First-principles data

When the gas-phase reaction GeMe3(OSiMe3) → GeMe3 + OSiMe3 is calculated with a collision-limit estimate on CCSD(T)//PBE0-D3(BJ) (remark: not checked against measurements), the log10 of the upper-bound first-order rate constant (s⁻¹) in the high-pressure limit at 200 °C is -33.1, the log10 of the upper-bound first-order rate constant (s⁻¹) in the high-pressure limit at 300 °C is -23.9 and the log10 of the upper-bound first-order rate constant (s⁻¹) in the high-pressure limit at 400 °C is -17.4.
We ran a collision-limit estimate on ωB97M-V//PBE0-D3(BJ) on the gas-phase reaction ZnMe2(py) → ZnMe2 + pyridine (py: pyridine) (remark: not checked against measurements; at the collision or kT/h limit) and found that its log10 of the upper-bound first-order rate constant (s⁻¹) in the high-pressure limit at 200 °C is 13.0.
When the gas-phase reaction Ta(NEt)Et3 → Ta(NEt)Et2 + Et is calculated with a collision-limit estimate on ωB97M-V//PBE0-D3(BJ) (remark: not checked against measurements), the log10 of the upper-bound first-order rate constant (s⁻¹) in the high-pressure limit at 200 °C is -14.9, the log10 of the upper-bound first-order rate constant (s⁻¹) in the high-pressure limit at 300 °C is -8.9 and the log10 of the upper-bound first-order rate constant (s⁻¹) in the high-pressure limit at 400 °C is -4.7.
When the gas-phase reaction P(NMe2)3 → P(NMe2)2 + NMe2 is calculated with a collision-limit estimate on r2SCAN-D4//PBE0-D3(BJ) (remark: not checked against measurements), the log10 of the upper-bound first-order rate constant (s⁻¹) in the high-pressure limit at 200 °C is -7.4, the log10 of the upper-bound first-order rate constant (s⁻¹) in the high-pressure limit at 300 °C is -2.5 and the log10 of the upper-bound first-order rate constant (s⁻¹) in the high-pressure limit at 400 °C is 0.9.
When the gas-phase reaction MoO2Cl2(NHMe2) → MoO2Cl2 + HNMe2 is calculated with a collision-limit estimate on r2SCAN-D4//PBE0-D3(BJ) (remark: not checked against measurements), the log10 of the upper-bound first-order rate constant (s⁻¹) in the high-pressure limit at 200 °C is 9.1, the log10 of the upper-bound first-order rate constant (s⁻¹) in the high-pressure limit at 300 °C is 10.8 and the log10 of the upper-bound first-order rate constant (s⁻¹) in the high-pressure limit at 400 °C is 12.0.
When the gas-phase reaction Si(NMe2)3(NSi2H6) → Si(NMe2)3 + NSi2H6 (NSi2H6: disilylamido) is calculated with a collision-limit estimate on PBE0-D3(BJ) (remark: not checked against measurements), the log10 of the upper-bound first-order rate constant (s⁻¹) in the high-pressure limit at 200 °C is -31.6, the log10 of the upper-bound first-order rate constant (s⁻¹) in the high-pressure limit at 300 °C is -22.4 and the log10 of the upper-bound first-order rate constant (s⁻¹) in the high-pressure limit at 400 °C is -16.0.
We ran a collision-limit estimate on ωB97M(2)//PBE0-D3(BJ) on the gas-phase reaction [Ga(NEtMe)]2 → 2 Ga(NEtMe) (remark: not checked against measurements) and found that its log10 of the upper-bound first-order rate constant (s⁻¹) in the high-pressure limit at 200 °C is 9.8, its log10 of the upper-bound first-order rate constant (s⁻¹) in the high-pressure limit at 300 °C is 11.5 and its log10 of the upper-bound first-order rate constant (s⁻¹) in the high-pressure limit at 400 °C is 12.7.
When the gas-phase reaction Se(vinyl)Cl → SeCl + vinyl is calculated with a collision-limit estimate on ωB97M-V//PBE0-D3(BJ) (remark: not checked against measurements), the log10 of the upper-bound first-order rate constant (s⁻¹) in the high-pressure limit at 200 °C is -14.3, the log10 of the upper-bound first-order rate constant (s⁻¹) in the high-pressure limit at 300 °C is -8.6 and the log10 of the upper-bound first-order rate constant (s⁻¹) in the high-pressure limit at 400 °C is -4.7.
When the gas-phase reaction WOI4 → WOI3 + I is calculated with a collision-limit estimate on r2SCAN-D4//PBE0-D3(BJ) (remark: not checked against measurements), the log10 of the upper-bound first-order rate constant (s⁻¹) in the high-pressure limit at 200 °C is 3.5, the log10 of the upper-bound first-order rate constant (s⁻¹) in the high-pressure limit at 300 °C is 6.0 and the log10 of the upper-bound first-order rate constant (s⁻¹) in the high-pressure limit at 400 °C is 7.7.
We ran a collision-limit estimate on r2SCAN-D4//PBE0-D3(BJ) on the gas-phase reaction VCl → V + Cl (remark: not checked against measurements; a ground state's spin is unsure) and found that its log10 of the upper-bound first-order rate constant (s⁻¹) in the high-pressure limit at 200 °C is -38.3, its log10 of the upper-bound first-order rate constant (s⁻¹) in the high-pressure limit at 300 °C is -29.0 and its log10 of the upper-bound first-order rate constant (s⁻¹) in the high-pressure limit at 400 °C is -22.5.
We ran a collision-limit estimate on CCSD(T)//PBE0-D3(BJ) on the gas-phase reaction SiMe3(dmp) → SiMe3 + dmp (dmp: 3-dimethylaminopropyl) (remark: not checked against measurements) and found that its log10 of the upper-bound first-order rate constant (s⁻¹) in the high-pressure limit at 200 °C is -20.9, its log10 of the upper-bound first-order rate constant (s⁻¹) in the high-pressure limit at 300 °C is -13.6 and its log10 of the upper-bound first-order rate constant (s⁻¹) in the high-pressure limit at 400 °C is -8.6.
When the gas-phase reaction TaMe → Ta + Me is calculated with a collision-limit estimate on r2SCAN-D4//PBE0-D3(BJ) (remark: not checked against measurements; spin-orbit coupling is treated only roughly), the log10 of the upper-bound first-order rate constant (s⁻¹) in the high-pressure limit at 200 °C is -8.9, the log10 of the upper-bound first-order rate constant (s⁻¹) in the high-pressure limit at 300 °C is -4.6 and the log10 of the upper-bound first-order rate constant (s⁻¹) in the high-pressure limit at 400 °C is -1.7.
We ran a collision-limit estimate on PBE0-D3(BJ) on the gas-phase reaction Ge(SiCl3)Cl3 → GeCl3 + SiCl3 (remark: not checked against measurements) and found that its log10 of the upper-bound first-order rate constant (s⁻¹) in the high-pressure limit at 200 °C is -10.3, its log10 of the upper-bound first-order rate constant (s⁻¹) in the high-pressure limit at 300 °C is -5.0 and its log10 of the upper-bound first-order rate constant (s⁻¹) in the high-pressure limit at 400 °C is -1.3.
When the gas-phase reaction WF5Cl → WF4Cl + F is calculated with a collision-limit estimate on r2SCAN-D4//PBE0-D3(BJ) (remark: not checked against measurements), the log10 of the upper-bound first-order rate constant (s⁻¹) in the high-pressure limit at 200 °C is -35.6, the log10 of the upper-bound first-order rate constant (s⁻¹) in the high-pressure limit at 300 °C is -26.2 and the log10 of the upper-bound first-order rate constant (s⁻¹) in the high-pressure limit at 400 °C is -19.7.
We ran a collision-limit estimate on ωB97M(2)//PBE0-D3(BJ) on the gas-phase reaction GeI2 → GeI + I (remark: not checked against measurements; spin-orbit coupling is treated only roughly) and found that its log10 of the upper-bound first-order rate constant (s⁻¹) in the high-pressure limit at 200 °C is -12.6, its log10 of the upper-bound first-order rate constant (s⁻¹) in the high-pressure limit at 300 °C is -7.7 and its log10 of the upper-bound first-order rate constant (s⁻¹) in the high-pressure limit at 400 °C is -4.2.
When the gas-phase reaction Si(NEt2)(OMe)3 → Si(OMe)3 + NEt2 is calculated with a collision-limit estimate on CCSD(T)//PBE0-D3(BJ) (remark: not checked against measurements), the log10 of the upper-bound first-order rate constant (s⁻¹) in the high-pressure limit at 200 °C is -27.0, the log10 of the upper-bound first-order rate constant (s⁻¹) in the high-pressure limit at 300 °C is -18.8 and the log10 of the upper-bound first-order rate constant (s⁻¹) in the high-pressure limit at 400 °C is -13.0.